- Sc-Ni-Al compound Sc3NiAl5 in P31m, neutral scandium-on-aluminum antisite (Sc_Al) (6-fold site), 27-atom cell: r²SCAN average DOS within approximately ±0.4 eV of the Fermi level 0.421 states/eV per atom
- Y-Ag-In compound Y5Ag2In in I4/mcm, mercury substitutional on indium (Hg_In), 1 in 4: r²SCAN average DOS within approximately ±0.4 eV of the Fermi level 1.124 states/eV per atom
- Th3P4-type Np3As4, titanium substitutional on neptunium (Ti_Np), 8.33% Ti: r2SCAN+SOC average DOS within approximately ±0.4 eV of the Fermi level 0.755 states/eV per atom, M_tot per cell 32.06 μ_B, largest single-site spin moment (m_max) 3.151 μ_B, maximum absolute site-resolved orbital moment m_orb 1.688 μ_B
- lanthanum gold germanide La2AuGe in P21/m, neutral gold-on-germanium antisite (Au_Ge), 32-atom cell: HSE12s average DOS within approximately ±0.4 eV of the Fermi level 0.804 states/eV per atom
- hafnium zirconium vanadium nitride Hf3Zr2VN6 in P4mm, neutral vanadium vacancy (Vac_V), 48-atom cell: r2SCAN+rVV10 (remark: not the ground state) average DOS within approximately ±0.4 eV of the Fermi level 0.258 states/eV per atom, spin polarization near the Fermi level 4.43 %, M_tot per cell 5.596 μ_B, largest single-site spin moment (m_max) 1.831 μ_B
- zirconium gallium antimonide Zr2GaSb3 in P-4m2, tungsten substitutional on zirconium (W_Zr), 1 in 8: r2SCAN+D3(BJ)-ATM+SOC average DOS within approximately ±0.4 eV of the Fermi level 0.328 states/eV per atom
- hafnium iron selenide Hf6FeSe2 in P31m, neutral hafnium vacancy (V_Hf) (14-fold site), 27-atom cell: GGA-PBEsol average DOS within approximately ±0.4 eV of the Fermi level 0.699 states/eV per atom
- PdAl4Si in R-3m: LDA (remark: doubtful) average DOS within approximately ±0.4 eV of the Fermi level 0.340 states/eV per atom
- Sc4Sb3Se in Pmm2: r²SCAN average DOS within approximately ±0.4 eV of the Fermi level 0.376 states/eV per atom
- ordered Hf0.5Ti0.5Au in C2/m: LDA average DOS within approximately ±0.4 eV of the Fermi level 1.058 states/eV per atom, spin polarization near the Fermi level 8.16 %, largest single-site spin moment (m_max) 0.697 μ_B
- TiNb2Ge2 in P4/mbm: rVV10 average DOS within approximately ±0.4 eV of the Fermi level 0.442 states/eV per atom
- Y-Au-Ga compound YAu2Ga2 in I4/mmm: HSE average DOS within approximately ±0.4 eV of the Fermi level 0.396 states/eV per atom
- Ti-Fe-Ir compound Ti2FeIr in P4/mmm: vdW-DF-cx average DOS within approximately ±0.4 eV of the Fermi level 0.773 states/eV per atom, spin polarization near the Fermi level 31.39 %, largest single-site spin moment (m_max) 0.893 μ_B
- Ti-Zn-In compound Ti9ZnIn2 in P4/mmm: optB88-vdW average DOS within approximately ±0.4 eV of the Fermi level 1.299 states/eV per atom
- TaNbMoS5Se in P1: TASK average DOS within approximately ±0.4 eV of the Fermi level 0.549 states/eV per atom
- Zr-Pd-In compound ZrPd14In in P4/mmm: LDA average DOS within approximately ±0.4 eV of the Fermi level 1.095 states/eV per atom